We ran PET-OMAD-S (machine-learned potential) on Co6ZrGe6 (space group #191) (+1.6% (11-20) biaxial strain, out-of-plane dimension fixed) and found that its E(ε) − E(0) is 8.830 meV/atom and its mean in-plane stress (negative in compression) is 6.675 GPa.

When ZrHfN2O (space group #8) ((010)-plane biaxial strain: +1.5%) is calculated with MACE-MPA-0 (machine-learned potential), the E(ε) − E(0) is 6.129 meV/atom and the mean in-plane stress (negative in compression) is 5.270 GPa.

We ran DFT-PBEsol on MgSnSiGeN4 (space group #8) ((001)-plane biaxial strain: -1%) and found that its E(ε) − E(0) is 2.232 meV/atom and its mean in-plane stress (negative in compression) is -2.712 GPa.

We ran GFN1-xTB (tight binding) on AlInGa6N8 (space group #111) ((001)-plane biaxial strain: -1%) and found that its E(ε) − E(0) is 1.146 meV/atom and its mean in-plane stress (negative in compression) is -1.411 GPa.

When Hf3SnO8 (space group Amm2) (+0.75% uniaxial strain along [001]) is calculated with PET-OMat-S (machine-learned potential), the E(ε) − E(0) is 0.442 meV/atom and the σ_uniaxial (tensile > 0) is 1.605 GPa.

We ran rigid-ion Morse (force field) on SnSiO4 (space group #31) ((100)-plane biaxial strain: -0.75%) and found that its E(ε) − E(0) is 1.661 meV/atom and its mean in-plane stress (negative in compression) is -3.540 GPa.

When Sc2InN3 (space group I4/mmm) (-1.5% biaxial strain in the (001) plane) is calculated with PET-MAD-S 1.6 (machine-learned potential), the E(ε) − E(0) is 6.459 meV/atom and the mean in-plane stress (negative in compression) is -6.099 GPa.

When wurtzite aluminum antimonide ([11-20]–[0001] shear strain: +3%) is calculated with DFT-PBE, the E(ε) − E(0) is 1.943 meV/atom and the shear stress is 0.685 GPa.

We ran SevenNet-0 (machine-learned potential) on Ba2CaTi3O9 (space group P4/mmm) (+1.5% biaxial strain in the (001) plane, other dimensions held) and found that its E(ε) − E(0) is 6.744 meV/atom and its mean in-plane stress (negative in compression) is 5.479 GPa.

When In2GaP3 (space group Imm2) (+3.38% shear strain between [010] and [100]) is calculated with DFT-PBEsol, the E(ε) − E(0) is 2.069 meV/atom and the shear stress is 0.834 GPa.

We ran PBE+D3(BJ) on BiSbSeTe2 (space group #1) ([100]–[001] shear strain: +2.25%) (remark: doubtful: it relaxed to a cell whose proportions differ from the given one's by over 8%) and found that its E(ε) − E(0) is 1.935 meV/atom and its shear stress is 0.860 GPa.

When TiHfS4 (space group #119) ((100)-plane biaxial strain: +1.5%) is calculated with PET-OMat-S (machine-learned potential), the E(ε) − E(0) is 3.371 meV/atom and the mean in-plane stress (negative in compression) is 1.568 GPa.

We ran SevenNet-0 (machine-learned potential) on AuBe5-type Ni5Hf ([110]–[001] shear strain: +3%) and found that its E(ε) − E(0) is 2.709 meV/atom and its shear stress is 2.345 GPa.

When MoWS4 (space group #187) ((0001)-plane biaxial strain: -1%) is calculated with DFT (LDA), the E(ε) − E(0) is 3.419 meV/atom and the mean in-plane stress (negative in compression) is -3.300 GPa.

We ran DFT-PBEsol on Si3C2Ge (space group #44) (ε_[100] = +0.8%, uniaxial) (remark: doubtful) and found that its E(ε) − E(0) is 0.310 meV/atom.

We ran DFT (LDA) on a two-dimensional (2D) nanosheet of SnGeSe2 (ε_biax = +1.5% in plane) and found that its E(ε) − E(0) is 3.379 meV/atom and its mean in-plane 2D stress (positive = tensile) is 1.677 N/m.